DFT results

Formula & Symmetry & System & Functional & Remark & Result \\
\hline
zirconium nitride ZrN & Fm$\bar{3}$m & in shear on (111) along [11-2], other stresses relaxed & DFT (r2SCAN) & - & true shear stress (at 1.4% shear strain) 2.43 GPa; true shear stress (at 3.5% shear strain) 6.15 GPa; true shear stress (at 7% shear strain) 12.5 GPa; true shear stress (at 10.5% shear strain) 18.4 GPa; true shear stress (at 14% shear strain) 23.8 GPa; true shear stress (at 17.5% shear strain) 28.3 GPa \\
MoSi$_{2}$(10$\bar{1}$1) surface reaction SiBr$_{3}$N(CH$_{3}$)$_{2}$* → SiBr$_{2}$N(CH$_{3}$)$_{2}$* + Br* (hexagonal crystal structure, Si-terminated slab) & - & - & RPBE//rev-vdW-DF2 & the saddle is mainly another motion than the bond's breaking & energy of the transition state relative to the gas-phase reactant 1.31 eV \\